Compound; Symmetry; Functional; Result
CuSnAsSe3; P2_1/m, monoclinic; r2SCAN meta-GGA; "mean Bader basin volume (Cu) 13.1 Å³; mean Bader basin volume (Sn) 23.9 Å³; mean Bader basin volume (As) 19.1 Å³; mean Bader basin volume (Se) 29.2 Å³"
HfZrRh4Zn2; P4/mmm, tetragonal; r2SCAN meta-GGA; "mean Bader basin volume (Hf) 12.1 Å³; mean Bader basin volume (Zr) 12.1 Å³; mean Bader basin volume (Rh) 18.4 Å³; mean Bader basin volume (Zn) 12.0 Å³"